1. AlAg5La6, film with its surfaces parallel to the (010) planes, ~8 Å thick ({110} of the parent cubic lattice), outermost Ag replaced by Au: r²SCAN work function 2.9 eV
2. CaRbCl3 (R3c), (11-20) surface, 11.3 Å thick film: PBEsol+D3 (remark: doubtful: it includes the strain energy of another functional's geometry) surface energy 0.4 J/m²
3. Ga3P2As (P3m1), substitutional Cd on the Ga site (site 4 of 6), site fraction 1/18: HSE06 (remark: doubtful: it includes the strain energy of another functional's geometry) substitution energy 1.5 eV
4. CdPd2Dy2 (P4/mbm), (100) surface, 3.8 Å thick film: PBEsol+SOC density of states within about 0.2 eV of the Fermi level 3.465 states/eV per atom, largest spin moment on one atom 4.409 μB, largest orbital moment on one atom, in size 2.905 μB